First-principles data

[AM05] MnFePt6 (P4/mmm) (remark: doubtful: it includes the strain energy of another functional's geometry): formation enthalpy = -0.20 eV/atom